DFT results

r2SCAN meta-GGA predicts that a neutral vacant Se site (next to 1 Fe and 2 V) in FeGaSe8V3 (R3m, rhombohedral) (26-atom supercell) (remark: doubtful: the cells may differ in a second way, such as a distortion that only some of them made, so their differences needn't come from the stated change) has a density of electronic states g(E) within roughly 0.4 eV on either side of the Fermi level of 0.300 states/eV per atom, a spin polarization near the Fermi level of 19.94 %, a net μ_spin per cell of 14.19 μB and a maximum site-projected spin moment of 2.828 μB.
DFT (PBEsol) predicts that a Cd atom occupying a Zn lattice site in Cu2Pd9Zn (P4/mmm, tetragonal) (1-in-4 replacement) has a density of electronic states g(E) within roughly 0.4 eV on either side of the Fermi level of 0.908 states/eV per atom.
r2SCAN meta-GGA predicts that La substituting for Y in CaYPd5Si2 (P4/mmm) (1 in 4) has a density of electronic states g(E) within roughly 0.4 eV on either side of the Fermi level of 0.460 states/eV per atom.
rVV10 gives Mg substituting for Ca (15-fold site) in Ca2Ni12P7 (P-6) (1 in 4) a density of electronic states g(E) within roughly 0.4 eV on either side of the Fermi level of 0.547 states/eV per atom.
r2SCAN+SOC predicts that an In atom occupying a Mg lattice site (14-fold site) in AuCuMg4Rh2 (R-3m, rhombohedral) (1-in-16 replacement) has a density of electronic states g(E) within roughly 0.4 eV on either side of the Fermi level of 0.373 states/eV per atom.
HSE12s gives an Au atom occupying an Ag lattice site in AgGa2In (P4/mmm, tetragonal) (1-in-8 replacement) a density of electronic states g(E) within roughly 0.4 eV on either side of the Fermi level of 0.326 states/eV per atom.
HSE06 hybrid DFT predicts that Al8Pd4Sr (C2/m, monoclinic) has a density of electronic states g(E) within roughly 0.4 eV on either side of the Fermi level of 0.235 states/eV per atom.
MS0 predicts that LaPd4Sn2 (P42/mnm, tetragonal) has a density of electronic states g(E) within roughly 0.4 eV on either side of the Fermi level of 0.554 states/eV per atom.
rMS-RPBEl gives N substituting for C in ScZrSnC (P-6m2) (1 in 8) a density of electronic states g(E) within roughly 0.4 eV on either side of the Fermi level of 0.335 states/eV per atom.
HSE06 hybrid DFT gives Al substituting for Sn in fluorite-type PtSn2 (Fm-3m) (1 in 16) a density of electronic states g(E) within roughly 0.4 eV on either side of the Fermi level of 0.277 states/eV per atom.
DFT-LDA gives Al substituting for Si in LaW2Si2C (P4/mmm) (1 in 8) a density of electronic states g(E) within roughly 0.4 eV on either side of the Fermi level of 0.469 states/eV per atom.
DFT-LDA gives a Pt atom occupying a Rh lattice site in InRh2U2 (P4/mbm, tetragonal) (25% Pt-doped) a density of electronic states g(E) within roughly 0.4 eV on either side of the Fermi level of 2.504 states/eV per atom, a spin polarization near the Fermi level of 34.43 %, a net μ_spin per cell of 3.279 μB and a maximum site-projected spin moment of 0.952 μB.
OFR2 predicts that a Sb atom occupying a Sn lattice site in Se2SnTa (P-6m2, hexagonal) (1-in-9 replacement) has a density of electronic states g(E) within roughly 0.4 eV on either side of the Fermi level of 0.380 states/eV per atom.
DFT-LDA predicts that a neutral S-on-Te antisite (site 2 of 3) in Sn4S5Te3 (Pm) (24-atom cell) has a density of electronic states g(E) within roughly 0.4 eV on either side of the Fermi level of 0.165 states/eV per atom.
DFT-LDA predicts that a neutral vacant Sc site (site 2 of 3) in As4Sc5Se (Immm, orthorhombic) (30-atom supercell) has a density of electronic states g(E) within roughly 0.4 eV on either side of the Fermi level of 0.199 states/eV per atom.
DFT (PBEsol) gives Ba3Sc2NbO9 (P-3m1) a density of electronic states g(E) within roughly 0.4 eV on either side of the Fermi level of 0.553 states/eV per atom.
HSE06 hybrid DFT gives SrNi10Au2B6 (P1) (close pair) a density of electronic states g(E) within roughly 0.4 eV on either side of the Fermi level of 0.298 states/eV per atom.
HISS gives Al6Ir5Rh (Cmmm, orthorhombic) a density of electronic states g(E) within roughly 0.4 eV on either side of the Fermi level of 0.172 states/eV per atom.
r2SCAN meta-GGA predicts that a neutral vacant Al site in AlFeNiTi (F-43m, cubic) (32-atom supercell) has a density of electronic states g(E) within roughly 0.4 eV on either side of the Fermi level of 0.520 states/eV per atom, a spin polarization near the Fermi level of 31.99 %, a net μ_spin per cell of 5.017 μB and a maximum site-projected spin moment of 1.061 μB.
optB88-vdW gives InMg2Rh4Ti (P4/mmm, tetragonal) a density of electronic states g(E) within roughly 0.4 eV on either side of the Fermi level of 0.284 states/eV per atom.
DFT (PBEsol) gives Sr substituting for V in D022 VAl3 (I4/mmm) (1 in 9) a density of electronic states g(E) within roughly 0.4 eV on either side of the Fermi level of 0.359 states/eV per atom.
DFT (PBEsol) predicts that Hg substituting for Al (next to 9 Al and 3 Mo) in MoAl5 (R-3c) (1 in 40) has a density of electronic states g(E) within roughly 0.4 eV on either side of the Fermi level of 0.235 states/eV per atom.
DFT (PBEsol) predicts that a 2D sheet of S4Te2VZr2 has a density of electronic states g(E) within roughly 0.4 eV on either side of the Fermi level of 0.474 states/eV per atom, a spin polarization near the Fermi level of 55.36 % and a maximum site-projected spin moment of 1.046 μB.
mBEEF predicts that a Ti atom occupying a W lattice site in β-BW (Cmcm, orthorhombic) (1-in-14 replacement) has a density of electronic states g(E) within roughly 0.4 eV on either side of the Fermi level of 0.363 states/eV per atom.
r2SCAN meta-GGA predicts that SSe7TaW3 (Cm, monoclinic) (remark: doubtful: a reported test of magnetic order or of stability may not show what is said of it) has a density of electronic states g(E) within roughly 0.4 eV on either side of the Fermi level of 0.258 states/eV per atom.
r2SCAN+D3(BJ) predicts that a P atom occupying a Se lattice site (site 1 of 4) in S2Se2SnV (Pm, monoclinic) (12.5% P-doped) has a density of electronic states g(E) within roughly 0.4 eV on either side of the Fermi level of 0.353 states/eV per atom, a spin polarization near the Fermi level of 56.45 %, a net μ_spin per cell of 3.175 μB and a maximum site-projected spin moment of 1.262 μB.
mBEEF gives a Pt atom occupying a Rh lattice site in RhY3Zn2 (P4/mmm, tetragonal) (1-in-4 replacement) a density of electronic states g(E) within roughly 0.4 eV on either side of the Fermi level of 0.637 states/eV per atom.
r2SCAN+SOC predicts that a neutral vacant Sn site (site 3 of 3) in Ge7Sn3 (Imm2, orthorhombic) (30-atom supercell) has a density of electronic states g(E) within roughly 0.4 eV on either side of the Fermi level of 0.241 states/eV per atom.
HSE06 hybrid DFT gives a Sn atom occupying a Ti lattice site (site 3 of 3) in Al2C3Ti5 (R-3m, rhombohedral) (1-in-20 replacement) a density of electronic states g(E) within roughly 0.4 eV on either side of the Fermi level of 0.246 states/eV per atom.
DFT (PBEsol) predicts that AlCoU (P-62m, hexagonal) has a density of electronic states g(E) within roughly 0.4 eV on either side of the Fermi level of 1.584 states/eV per atom, a spin polarization near the Fermi level of 36.42 % and a maximum site-projected spin moment of 0.968 μB.
r2SCAN+SOC gives HfSiW (Pnma, orthorhombic) a density of electronic states g(E) within roughly 0.4 eV on either side of the Fermi level of 0.348 states/eV per atom.
r2SCAN+D3(BJ)-ATM+SOC predicts that a Bi atom occupying a Ti lattice site (site 1 of 3) in MgN6Ti5 (C2/m, monoclinic) (1-in-15 replacement) has a density of electronic states g(E) within roughly 0.4 eV on either side of the Fermi level of 0.306 states/eV per atom.